Calculated properties

According to r2SCAN, a H–La defect pair (H$_{\mathrm{i}}$–La$_{\mathrm{Zr}}$) in HZO (Pc) (polar orthorhombic phase, Hf and Zr in alternate (001) planes, charge -2) (remark: such values missed their lab check) has an initial-state O 1s core-level shift (CLS, binding-energy scale) from pristine bulk for one atom in the shell 3.1 Å from the defect center, higher in value of the shell's 2 site classes of -0.16 eV, an initial-state chemical shift of the oxygen 1s binding energy, referenced to the perfect host, for the atom with the 3rd highest value among 3 distinct kinds located 3.3 Å from the centre of the defect of -0.49 eV, an initial-state O 1s core-level binding energy shift relative to the pristine crystal for an atom 3.3 Å from the defect center (2nd highest value among 3 inequivalent site types at that distance) of -0.43 eV, an O 1s binding energy shift from the defect-free crystal in the initial-state approximation, for one atom 3.3 Å from the defect centre (highest value of 3 site types at this distance) of -0.33 eV, an initial-state shift in O 1s core-electron binding energy (ΔCEBE) from its perfect-crystal value, for a single atom 3.4 Å from the defect center of -0.11 eV and an initial-state shift in O 1s core-electron binding energy (ΔCEBE) from its perfect-crystal value, for a single atom 3.5 Å from the defect center of -0.55 eV.

At the HSE06 (partly with r2SCAN force constants) + T-matrix level, Si-site Bi (Bi$_{\mathrm{Si}}$) in zinc-blende GeSi (F$\bar{4}$3m) (ordered model, charge +1) (remark: not checked against measurements; from a small supercell, whose images affect the defect strongly; the real, disordered material conducts heat much less well) shows a lowest frequency of resonant phonon scattering, identified from phase shifts, sharp or broad of 1.8 THz.

At the harmonic transition-state theory on optB88-vdW//rev-vdW-DF2 level, Al(C$_{2}$H$_{5}$)–acetylacetonate bond scission, Al(C$_{2}$H$_{5}$)(acac)* → Al(C$_{2}$H$_{5}$)* + acac*, on the aluminum-terminated Ni$_{2}$Al$_{3}$(10$\bar{1}$1) surface (acac: acetylacetonate) (remark: the same calculation in rev-vdW-DF2 missed its lab check on barriers) shows a log10 of the forward rate constant in s⁻¹ at 200 °C of -0.6, a log10 of the forward rate constant in s⁻¹ at 300 °C of 1.8, a log10 of the forward rate constant in s⁻¹ at 400 °C of 3.5 and a log10 of the reverse rate constant in s⁻¹ at 300 °C, per site at unit coverages of 3.6.

According to HSE06, a W–La defect pair (W$_{\mathrm{Hf}}$–La$_{\mathrm{Hf}}$) in baddeleyite-type hafnium oxide (in its lowest form at each charge) (remark: the supercell may bias an open shell's anisotropy; not checked against measurements) has a change in defect formation energy at -1.5% volumetric strain under hydrostatic deformation, charge state 0 of 162 meV, a change in defect formation energy at +1.5% volumetric strain under hydrostatic deformation, charge state 0 of -182 meV, a formation energy at +2% (001) biaxial strain relative to the unstrained crystal, q = 0 of -349 meV, a formation energy change ΔE$_{form}$ of the defect in charge state 0 (uniaxial stress ∥ [100], -1% strain) of 58 meV and a formation energy change ΔE$_{form}$ of the defect in charge state 0 (uniaxial stress ∥ [100], +1% strain) of -66 meV.

At the r2SCAN+rVV10 level, the reaction Si-O + NH3 → Si-NH2 + H-O of one molecule with one Si-O bond in amorphous phase of HfSiO$_{4}$ (mean over 3 typical bonds) (remark: this method missed its lab check on reaction energies; a learned potential made the glass; the search is unsure in glasses with a metal; at some sites the attacked bond doesn't fully break; at some sites the search may have missed a lower form) shows a reaction energy ΔE referenced to the isolated molecule and the bare glass, negative if favorable of 0.14 eV.

At the optB88-vdW on rev-vdW-DF2 geometries level, an ordered monolayer of the alcohol C12H26O (R-OH → RO* + H*, R = dodecyl, H* on a surface anion) on bare MgO(100) (remark: this kind of calculation missed its lab check; at one density or more, protons moved, so the layer isn't quite the equation's product) shows a most favourable monolayer density in terms of energy per molecule (of 3.25, 3.79 and 4.55) of 4.55 molecules/nm².

At the HSE06 level, O-site Br (Br$_{\mathrm{O}}$) in monoclinic gallium oxide (charge +2, spin 1/2, on the O site with 3 Ga at a mean 1.91 Å, about C1 symmetry, nucleus: Ga with 5 O at 1.90 to 2.05 Å and 1 Br at 2.64 Å, 4.91 Å from the atom with the most spin) (remark: this charge is never the stable one; the isotropic part lacks core polarization) shows a Fermi contact term for ⁶⁹Ga of -20.9 MHz and a Ga-69 dipolar hyperfine constant A$_{dip}$ (A∥ = A$_{iso}$ + 2A_dip) of 3.42 MHz.

According to r2SCAN on PBEsol geometries, randomly placed interstitial C atoms in Al3Ti (I4/mmm) (D022 structure, 6.2 per 100 lattice sites) has an approx. Ti share of PDOS(E$_{F}$) of 88 %, an approx. Al share of PDOS(E$_{F}$) of 11 % and an approx. C share of PDOS(E$_{F}$) of 1 %.

At the LAK on r2SCAN geometries level, a Zn atom (bonded to 4 O; 3.41 Å from the defect) at an O vacancy with one H 4.0 Å away (charge +1; as H on metal; the missing O was bonded to 1 In and 2 Zn; the metals nearest to the vacant site are Zn at 1.8 Å, In at 2.2 Å, Zn at 2.3 Å, In at 2.8 Å and Ga at 3.1 Å) in amorphous InGaZnO$_{4}$ generated with a cooling rate of 270 K/ps (remark: such values missed their lab check; a learned potential made the glass; includes a lasting rearrangement of the glass) shows a ⁶⁷Zn quadrupole coupling constant (C_Q) of -23.7 MHz.

According to r2SCAN+rVV10, C-alloyed anatase TiO$_{2}$ with 1 C on the Ti sublattice per 16 formula units (stress-free, space group P1, the ideal anatase cell's axes a ≤ b) (remark: not checked against measurements) has a lattice parameter a of 3.769 Å, a unit cell parameter b of 3.796 Å, a unit cell parameter c of 9.492 Å, a formula unit volume V$_{fu}$ of 33.95 Å³ and a maximum deviation of the cell angles from 90° of 0.7 degrees.

At the rev-vdW-DF2 level, an ordered monolayer of the alkene C14H28 (C-H* + R-CH=CH2 → C-CH2CH2R*, R = dodecyl) on diamond(111) fully terminated by H, one H per top-layer C atom (5.21 molecules per nm², 2 per cell) (remark: this kind of calculation missed its lab check; such tilts were far too large) shows a tail tilt ⟨θ⟩ from the surface normal of 23.5 degrees.

According to r2SCAN, an In atom (bonded to 5 O; 2.26 Å from the defect) at an O vacancy with one H 3.6 Å away (charge -1; as H on metal; the missing O was bonded to 3 In and 1 Zn; the metals nearest to the vacant site are In at 1.7 Å, In at 2.0 Å, In at 2.3 Å, In at 3.5 Å and In at 3.9 Å) in a-InGaZnO (In:Ga:Zn = 10:1:1) (remark: not checked against measurements; a learned potential made the glass; it may ionize in a larger cell; metals trap two of the electrons, and in HSE06 such forms are almost never as stable as charge +1; without the cell's charged background, about 0.2 eV higher per unit of positive charge; with the core hole its sign may differ) has an In 1s binding energy shift without final-state effects, relative to the In average in the defect-free film of 0.13 eV and a change in the atom's initial-state In 1s binding energy on introducing the defect of 0.32 eV.

According to PBEsol, TiO$_{2}$:P (rutile, 4 P_Ti and 1 V_Ti in 12 formula units) (lowest arrangement found, stress-free, space group C2) (remark: not checked against measurements; the rutile cell is partly reconstructed) has a frequency of the lowest optical mode at Γ in the 35-atom cell without LO-TO splitting of 74 cm^-1 and an ω$_{max}$(Γ) (optical modes, 35-atom cell, no LO-TO splitting) of 1151 cm^-1.

At the harmonic transition-state theory on optB88-vdW//rev-vdW-DF2 level, conversion of the ring species cyclo[C(O)CH$_{2}$CH$_{2}$CCHCH$_{2}$CH$_{2}$CH]* to cyclo[C(O)CCH$_{2}$CH$_{2}$CHCCH$_{2}$CH$_{2}$]* with release of H* onto Pt(111) (remark: the same calculation in rev-vdW-DF2 missed its lab check on barriers) shows a log10 of the forward rate constant in s⁻¹ at 200 °C of 7.5, a log10 of the forward rate constant in s⁻¹ at 300 °C of 8.4, a log10 of the forward rate constant in s⁻¹ at 400 °C of 9.1 and a log10 of the reverse rate constant in s⁻¹ at 300 °C, per site at unit coverages of 7.5.

According to r2SCAN+rVV10//rev-vdW-DF2, the reaction Ni(iPr-dad)2(g) + 38 O3(g) → Ni(s) + 12 CO2(g) + 4 HCN(g) + 38 O2(g) + 14 H2O(g) (iPr-dad: 1,4-diisopropyl-1,4-diazabutadiene) (remark: this method missed its lab check, putting depositions too far uphill) has a reaction energy (electronic) of -138.62 eV, a reaction Gibbs energy at 200 °C with all gaseous species at partial pressures of 1 bar of -159.27 eV, a reaction Gibbs energy at 300 °C with all gaseous species at partial pressures of 1 bar of -163.59 eV and a reaction Gibbs energy at 400 °C with all gaseous species at partial pressures of 1 bar of -167.82 eV.

At the ωB97M-V/SMD//B3LYP-D4 level, the aqueous reaction Si(OH)3-NHSi(OH)3 + HF + HCl (Si–N cleavage, silicon nitride cluster model) (1 M pre-complexed etchant, +3 explicit H2O, associative route) (remark: this method missed its lab check; ωB97M-V's Si-N barriers are far below those from measured etch rates) shows a ΔG‡ at 25 °C (maximum rise in G from the reactants or any prior minimum) of 14.8 kJ/mol and a log₁₀(k$_{TST}$/s⁻¹) per bond (25 °C, [preassociated etchant] = 1 M) of 10.2.

At the optB86b-vdW on r2SCAN geometries level, Ca diffusion via vacancies in molybdenum disilicide (I4/mmm) (on Si's site, paired with a vacancy of Si, rich limits set by the pure elements or spontaneous vacancies, ignoring other compounds) (remark: the same calculation in r2SCAN missed its lab check; may not be converged with the cell's size; diffusion in real samples may be far faster) shows a Mo-rich activation energy for diffusion via equilibrium vacancies of 1.90 eV and a Si-rich activation energy for diffusion via equilibrium vacancies of 2.59 eV.

According to r2SCAN+rVV10, the etch step *ReO3 + *Cl → ReO3Cl(g) (the Re is an adatom, and takes Cl from the terrace) on Re(0001) + 5.7 Cl nm⁻² (terrace) (1.05 nm² cell) has a net Bader charge on the reacting Cl atom at the saddle point of -0.55 e.

According to r2SCAN, rhodium at the coincidence-lattice interface of copper (111) with the (0001) face of β-phase Si$_{3}$N$_{4}$ (one solute atom per 0.50 nm², matched at 9:1 surface cells, rotated by 0°, Si3N4 strained by -0.3% and -0.3%) (remark: not checked against measurements; an idealized interface, with no sites tried inside the Si3N4) has a minimum segregation energy over all sites, relative to a substitutional site in bulk Cu (negative if bound) of -0.31 eV.

At the ωB97M-V/SMD//B3LYP-D4 level, the wet-etch step in which HF in water breaks the Si-C bond of the SiC or SiCO model cluster SiF$_{3}$-C(SiH$_{3}$)$_{3}$ (3 further explicit waters, etchant at 1 mol/L, associative path) (remark: this method missed its lab check) shows an electronic energy of the pre-reaction complex with respect to the separated reactants of -19.5 kJ/mol, a ΔE$_{el}$(separated reactants → TS1, Si–F formation + H transfer) of -15.2 kJ/mol, an electronic energy of the intermediate adduct with respect to the isolated reactants of -53.0 kJ/mol, an E$_{elec}$(TS2, Si–C breaking and H transfer) − E$_{elec}$(separated reactants) of 81.2 kJ/mol and an electronic energy of the product complex relative to the isolated reactants of -126.2 kJ/mol.

According to LDA, perovskite (CaTiO$_{3}$)_8 containing 2 Ca-site Bi and 2 Ti-site Sc (one quasi-random cell, stress-free, space group P1, pseudocubic axes a ≤ b ≤ c) (remark: not checked against measurements) has a lattice parameter a of 3.823 Å, a unit cell parameter b of 3.828 Å, a unit cell parameter c of 3.836 Å and a formula unit volume V$_{fu}$ of 56.13 Å³.

At the transition-state theory on r2SCAN+rVV10 level, the reaction CH3* → CH2* + H* (decomposition of an adsorbed fragment; the group's H moves to a surface Ga atom that is two bonds from its site, and its C atom bonds to a surface Sb atom that is bonded to its site) at two bonded surface atoms (Ga-CH3 and Sb-H) on otherwise adsorbate-free GaSb(110) surface (1.58 nm² cell) (remark: this method missed its lab check on barriers; a structure isn't fully relaxed) shows a lg(k/s⁻¹) at 400 °C of -9.9, a lg(k/s⁻¹) at 550 °C of -5.7 and a lg(k/s⁻¹) at 700 °C of -2.8.

At the r2SCAN+rVV10 level, the etch step *TaF2 + *F → TaF3(g) (the Ta is an adatom, and takes F from the terrace) on Ta(110) with 0.8 F per nm² on its terrace (1.23 nm² cell) shows a zero-point correction to the activation barrier of -0.02 eV.

According to r2SCAN+rVV10, the reaction Ga(CH3)3(g) → Ga(CH3)2* + CH3* (dissociative adsorption) at the two atoms of one dimer (bare Si and bare Si) on otherwise passivated Si(001)-(2×1):Cl surface (2.36 nm² cell) has an outward dipole moment change of the cell, from the pre-step surface to the adsorbed products of 0.35 e Å.

According to r2SCAN molecular dynamics, one impact of a neutral 50 eV Ar atom on Ru(0001) without adsorbates (incident along the normal, aimed at a point 0.1 Å from the middle of the widest gap between the top atoms, on a line that passes 1.46 Å from Ru at the top and 1.58 Å from Ru at the top, slab at 0 K, depths below the host's highest atom, negative above it) (remark: one trajectory, not a mean) has a net potential-energy increase ΔE$_{p}$ after 185.6 fs of 24.17 eV and a net potential-energy increase ΔE$_{p}$ after 687.6 fs of 8.37 eV.

According to PBEsol ΔSCF on r2SCAN+rVV10 geometries, a surface Cu atom (bonded to 9 Cu, and to I of the adsorbate; level with the adsorbate-free surface's top heavy atom; one of 8 alike) beside reacted InI3 (split into In (on Cu) and 3 × I (on Cu)) on uncovered (111) face of copper (coverage 1.14 per nm²) (remark: its lab check passed, but had no case like this; other products may be lower) has a Cu 2p3/2 core-level binding energy relative to E$_{F}$ (calibrated against one experimental peak) of 932.70 eV and a Cu 2p3/2 relative binding energy (substrate line set to zero) of -0.12 eV.

At the ωB97X-D3(BJ) level, the transition state of the gas-phase protolysis ZnH(C2H5) + H2 → ZnH2 + C2H6 (singlet path) shows a breaking Zn–C bond length of 2.17 Å, a Mayer bond index of the breaking Zn···C bond of 0.55, a d(H–H) of the breaking bond of 1.09 Å, a breaking H···H Mayer bond order of 0.36, a distance between the Zn and H atoms of the bond being made of 1.78 Å and a Mayer bond order of the developing zinc–hydrogen bond of 0.49.

At the optB86b-vdW on r2SCAN geometries level, the Ge interstitial (Ge$_{\mathrm{i}}$) in ditungsten carbide (P$\bar{3}$1m) (remark: not checked against measurements) shows a Ge defect formation energy (reference: elemental bulk Ge) of 4.93 eV.

At the DD-PBE0 on HSE06 geometries level, a Zn–Ga defect pair (Zn$_{\mathrm{In}}$–Ga$_{\mathrm{In}}$) in bixbyite indium oxide (charge 0, spin 1/2, on the In site with 6 O at a mean 2.18 Å and the In site with 6 O at a mean 2.19 Å, about C1 symmetry, nucleus: Zn with 5 O at 2.00 to 2.30 Å, part of the defect, 2.66 Å from the atom with the most spin) (remark: a lower, rearranged state exists; the isotropic part lacks core polarization) shows a ⁶⁷Zn isotropic hyperfine interaction A$_{iso}$ of -16.7 MHz and a ⁶⁷Zn dipolar hyperfine coupling T (A∥ = a$_{iso}$ + 2T) of 1.18 MHz.

According to rev-vdW-DF2//r2SCAN+rVV10, the removal of one surface atom as SiS(g) on initially bare 4H-SiC(11$\bar{2}$0) after adsorption of 0.9 S per nm² (1.07 nm² cell) (remark: not checked against measurements; an upper bound) has a removal energy at the easiest site found, with any ligands taken from the surface of 4.75 eV.

At the r2SCAN+rVV10 level, the reaction O-H* + Al(iBu)3 → O-Al(iBu)2* + isobutane (first ligand exchange) on SiO$_{2}$(101) (α-cristobalite, 4.9 single silanols/nm²) (1.63 nm² cell) shows a vacuum-aligned highest occupied eigenvalue of the initial slab of -8.31 eV, an energy of the slab's lowest unoccupied state relative to the vacuum level before reaction of -1.60 eV and a μ$_{z}$(TS) − μ$_{z}$(initial surface) per cell with z pointing out of the surface of 0.28 e Å.

At the r2SCAN+rVV10 level, the system of one S atom and a single unsupported 1H-MoS$_{2}$ sheet without defects (remark: r2SCAN+rVV10 missed the one such barrier measured; bonds of the sheet break open; the guest pulls one of the sheet's atoms from its place; changing places with one of the sheet's atoms may be far easier) shows a relative energy ΔE at the permeation TS (vs. free atom) of 3.58 eV.